Sc5SbBi4 in Immm, #71, neutral Bi-site vacancy (site 2 of 2), 30 atoms per supercell | r2SCAN+SOC | electronic density of states near the Fermi level (within about 0.4 eV): 0.316 states/eV per atom
RhPdBi4 in P4/mmm | LDA | electronic density of states near the Fermi level (within about 0.2 eV): 0.446 states/eV per atom
Na3AuCo4O8 in Imm2 | PET-OMAD-S (machine-learned potential) (remark: doubtful: the cell and its end members may not have kept one structure) | AuCoO2–NaCoO2 mixing energy (P63/mmc endmembers as reference): 43.74 meV per atom
CsCrTe2 in R-3m, #166, (11-20) surface plane, film 4.1 angstroms in thickness | PBEsol+SOC | maximum site-projected spin moment: 3.164 Bohr magnetons | highest atom-resolved orbital moment mL in absolute value: 0.051 Bohr magnetons
Ti2MoPd in P4/mmm | optB86b-vdW | electronic density of states near the Fermi level (within about 0.4 eV): 0.769 states/eV per atom
Ba2HgSb2 in Cmc2_1, #36, (100) surface plane, film 4.9 angstroms in thickness | HSEsol | ionization potential (IP): 3.07 eV
Ca3PdGa3Ge2 in P31m, neutral Ge-on-Pd antisite, 54-atom cell | mBEEF | electronic density of states near the Fermi level (within about 0.4 eV): 0.255 states/eV per atom
PtInF6 in P-1, neutral F vacancy (site 1 of 3), 32-atom cell | r²SCAN | mean outward NN displacement Δr around the defect: -0.350 angstrom | displacement d_max of the most displaced host atom: 0.702 angstrom
Ce2Fe12P7 in P-6, #174, As substituting for P (site 1 of 3), 1 of 14 replaced | GGA-PBEsol | electronic density of states near the Fermi level (within about 0.4 eV): 0.997 states/eV per atom | spin polarisation near the Fermi level: 5.92 % | net magnetic moment of the simulation cell (spin only): 1.377 Bohr magnetons | maximum site-projected spin moment: 0.852 Bohr magnetons
YScTaNbO8 in P2, #3 | GGA-PBEsol | mean atomic volume: 12.0 Å^3/atom
HfZrTi2Se8, sheet | HSEsol | ionization potential (IP): 5.81 eV
Ni3InSn2 in P6/mmm, #191 | BEEF-vdW | electronic density of states near the Fermi level (within about 0.4 eV): 0.464 states/eV per atom
SrAc2S2H4 in I4/mmm, #139, (100) surface plane, film 4.2 angstroms in thickness | r²SCAN | conduction band minimum below the vacuum level: 1.71 eV
Ca6GaAl in I4/mmm, #139, (100) surface plane, film 13.1 angstroms in thickness | vdW-DF-cx | workfunction: 2.11 eV
MgZn2O3 in P-3m1, #164 | HSE | mean atomic volume: 9.6 Å^3/atom
Cu7Sn in Fm-3m, #225, Sb substituting for Sn, 1 of 4 replaced | HSE (remark: doubtful: it includes the strain energy of another functional's geometry) | substitutional energy: 0.11 eV
In2Ga2AlSb5 in I-4m2, (100) surface, 8.9 Å film | PET-OMat-S+D3(BJ) (machine-learned potential) | surface formation energy: 0.61 J m⁻²
Hf2Pd3Ag in P4mm, #99 | r2SCAN+SOC | electronic density of states near the Fermi level (within about 0.2 eV): 0.337 states/eV per atom
MgPb6S7 in C2/m, (100) surface, 12.9 Å film | LAK | ionization potential (IP): 4.73 eV
NbRuNiAl in I-4m2, #119 | PET-OMat-S (machine-learned potential) | incompressibility: 196 GPa
V8Ir in I4/mmm, #139, (100) surface plane, film 8.9 angstroms in thickness | HSE | electronic density of states near the Fermi level (within about 0.2 eV): 0.645 states/eV per atom
TiSn2Pt2Se10, free-standing 2D crystal | GGA-PBEsol | ionization potential (IP): 5.53 eV
BaSrZn2O4 in Amm2, #38 | GGA-PBEsol | average ε∞: 4.454 | static refractive index n(0) averaged over directions: 2.110
FrRuF6 in R-3m, #166, neutral Cu interstitial, 24 atoms per supercell | r2SCAN+D3(BJ)-ATM | calculated gap between the highest occupied and lowest unoccupied levels: 0.169 eV